Computed values

| compound | symmetry | theory | modulus of rigidity (Hill average) [GPa] | Hill-averaged Young's modulus [GPa] | single-crystal elastic constant C11 [GPa] | single-crystal elastic constant C12 [GPa] | single-crystal elastic constant C44 [GPa] | Voigt-Reuss-Hill Poisson ratio ν$_{VRH}$ |
|---|---|---|---|---|---|---|---|---|
| MgZrCuAg | F$\bar{4}$3m | EAM (force field) | 28.50 | 78.04 | 114.5 | 92.01 | 52.15 | 0.369 |